{"formula": "individual In adatom at the Hf(0001) B-step with triangular microfacets", "xc": "GGA-PBEsol", "first-neighbour Hf distance at the step foot [Å]": 3.03, "unsigned Hirshfeld atomic spin moment at the foot of the step [μ_B]": 0.00}